compound & case & method & remark & result \\
\hline
(0001) face of β-Si3N4 bearing 6.0 NH2 and 6.0 NH per 100 Å² & reaction N-H* + SiMe3(NHSiMe3) → N-SiMe2(NHSiMe3)* + CH4 (first ligand exchange), 1.50 nm² cell & r2SCAN+rVV10 & charges from the smooth valence density & Bader charge of the reacting N atom at the transition state -1.88 e; Bader charge of the reacting H atom at the transition state 0.47 e; Bader charge of the reacting Si atom at the transition state 2.88 e; Bader charge of the reacting C atom at the transition state -0.39 e \\
H-covered GaN(000-1) & reaction GaH(g) + H* → GaH2* (insertion in a surface bond) at a surface N atom, H on three top atoms in four, 1.05 nm² cell & r2SCAN+rVV10 & - & Bader charge of the reacting N atom at the transition state -1.55 e; Bader charge of the reacting H atom at the transition state -0.01 e; Bader charge of the reacting Ga atom at the transition state 0.86 e \\